Computed values

With r²SCAN, we obtain for CN2Re7 in P6_3/mmc, no. 194 a magnetic moment of 0.00 μB per atom.